Zr8C4O3 in C2/m, neutral C vacancy (site 1 of 3), supercell size: 30 atoms; HISS; DOS near E_F (about ±0.4 eV): 0.318 states/eV per atom
YHBrI in R3m, neutral H vacancy, supercell size: 28 atoms; r2SCAN+D3(BJ); net μ_spin per cell: 0.999 Bohr magnetons; maximum spin magnetic moment on a single atom: 0.168 Bohr magnetons
Pb5SnSe6 in Amm2, 2D slab, layer count 2; r2SCAN+rVV10; avg. NN distance r_NN: 2.785 Å; z_max − z_min of the atomic positions: 8.899 Å; average layer spacing d_avg: 5.989 Å
Fe4CoIr7 in Cmmm; PBEsol (remark: not the ground state); excess enthalpy over a mechanical mixture of Cmmm Fe5Ir7 and Cmmm Co5Ir7: -0.119 meV per atom; Poisson's ratio from the Hill-averaged bulk and shear moduli: 0.210; polycrystalline longitudinal sound velocity: 5.162 km s⁻¹; polycrystalline transverse sound velocity: 3.128 km s⁻¹; Debye temperature from elastic wave velocities: 441.2 K
Ta4W5 in P-3m1; SOGGA (remark: doubtful: it includes the strain energy of another functional's geometry); heat of formation: -0.10 eV/atom
Pd5Ni7 in C2/m; MACE-MPA-0 (machine-learned potential); heat of formation: 0.06 eV/atom
Ca3Y3AgS8 in R-3m; MS1; theoretical largest E_g near the Fermi energy: 0.545 eV; theoretical HOMO-LUMO gap: 0.545 eV
Ga4AsSb3 in P-4m2, neutral Sb vacancy (site 1 of 2), 32-atom cell, from the pure elements; PBEsol; E_form: 2.68 eV
Ag3Pd3InSb in Imm2; optB88-vdW; DOS near E_F (about ±0.4 eV): 0.380 states/eV per atom
BaTa2Se6 in C2/m; r2SCAN; theoretical band-gap energy: 1.03 eV
Ni6InSb in P4/mmm, neutral Sb antisite on the Ni site (next to 8 Ni and 4 Sb), supercell size: 32 atoms; HSE06 (remark: doubtful: the average over energy may be far from the value at the Fermi level itself, and can even change the other way); DOS near E_F (about ±0.4 eV): 0.381 states/eV per atom
Ba2P in Cmce; PBEsol; cell length a: 4.570 Å; b: 7.854 Å; unit cell dimension c: 16.02 Å
In3Ga3As4Sb2 in Pm, neutral Ga antisite on the Sb site (next to 1 Ga and 3 In), 24-atom supercell, referenced to the pure elements; optB86b-vdW (remark: doubtful: it includes the strain energy of another functional's geometry); E_form: 0.61 eV
CsBr3 (001) in Pnma, 14.3 Å slab; r2SCAN+SOC; theoretical band-gap energy: 2.61 eV
MnFeAl2 in I-4m2, Zn substituting for Al (site 2 of 2), 1 in 18; r2SCAN; DOS near E_F (about ±0.4 eV): 0.486 states/eV per atom; spin polarisation near the Fermi level: -55.64 %; net μ_spin per cell: 49.05 Bohr magnetons; maximum spin magnetic moment on a single atom: 3.258 Bohr magnetons
ScCr2W3 in Cm; r2SCAN+rVV10; mean atomic volume: 14.9 Å^3/atom